DFT results

Formula; Space group; Method; E_f [eV atom⁻¹]
MgY4Zn2Al; R-3m; DFT (PBEsol); -0.3